Calculated properties

amorphous BiTaZrOx (Bi:Ta:Zr = 50:38:12) was studied in r2SCAN+rVV10 (remark: a learned potential made the glass), where its density equals 8.059 g/cm³, its Young's modulus equals 74.4 GPa, its mean coordination of the cations equals 5.82, its mean bond length equals 2.165 Å and its formation energy equals -2.41 eV/atom.

amorphous SiBaOx (Si:Ba = 65:35) was studied in r2SCAN+rVV10 (remark: a learned potential made the glass), where its density equals 3.682 g/cm³, its Young's modulus equals 55.1 GPa, its mean coordination of the cations equals 5.26, its mean bond length equals 2.227 Å and its formation energy equals -3.13 eV/atom.

amorphous Si-Mg-O-N (cation ratio Si:Mg = 90:10, N/(N+O) = 0.16) was studied in r2SCAN with HSE06's shift (remark: a learned potential made the glass), where its calculated Tauc gap equals 6.27 eV and its refractive index at 633 nm equals 1.597.

Within r²SCAN, amorphous Si-Mg-O-N (cation ratio Si:Mg = 90:10, N/(N+O) = 0.35) (remark: a learned potential made the glass) is found to have a static dielectric constant of 5.73.